| compound | symmetry | functional | result |
|---|---|---|---|
| Fe3ZnC | Pm-3m, cubic | OFR2 | density 7.81 g/cm³; states at Fermi level 0.65 per eV per atom |
| BaAc3SbTe3 | P4/mmm, tetragonal | r2SCAN+rVV10 | density 7.10 g/cm³; energy above competing phases 13 meV/atom; cohesive energy 4.81 eV/atom; states at Fermi level 0.36 per eV per atom |
| ordered SrSmGa0.75Al0.25O4 | P4mm, tetragonal | rev-vdW-DF2 | density 6.37 g/cm³; energy above competing phases 32 meV/atom |
| ordered CsFeSn0.125Si1.875O6 | P1, triclinic | r2SCAN+U | density 3.47 g/cm³; energy above competing phases 22 meV/atom |
| W4Ga | Fmmm, orthorhombic | DFT (r2SCAN) | density 16.76 g/cm³; cohesive energy 6.91 eV/atom; states at Fermi level 0.367 per eV per atom |
| ZrSb | Cmcm, orthorhombic | DFT (r2SCAN) | density 7.35 g/cm³; energy above competing phases 171 meV/atom; cohesive energy 4.75 eV/atom; states at Fermi level 0.70 per eV per atom |
| ordered FeCo2Sn0.875Si0.125 | Fm-3m, cubic | DFT (r2SCAN) | density 9.00 g/cm³; energy above competing phases 60 meV/atom; cohesive energy 4.48 eV/atom; states at Fermi level 0.16 per eV per atom |
| chalcopyrite magnesium germanium arsenide | - | r2SCAN+rVV10 | density 4.20 g/cm³; energy above competing phases 13 meV/atom; cohesive energy 3.35 eV/atom |
| Hf4Pb2C3 | P-6m2, hexagonal | DFT (r2SCAN) | density 12.64 g/cm³; energy above competing phases 22 meV/atom; cohesive energy 6.80 eV/atom; states at Fermi level 0.24 per eV per atom |
| ThNi | Cmcm, orthorhombic | DFT (r2SCAN) | density 11.20 g/cm³; energy above competing phases 5 meV/atom; cohesive energy 5.68 eV/atom; states at Fermi level 0.70 per eV per atom |
| ScB3O6 | P6_3/m, hexagonal | DFT (r2SCAN) | density 2.23 g/cm³; energy above competing phases 68 meV/atom; cohesive energy 6.81 eV/atom |
| BPO4NH3 | P1, triclinic | r2SCAN+D4 | density 2.23 g/cm³; energy above competing phases -15 meV/atom |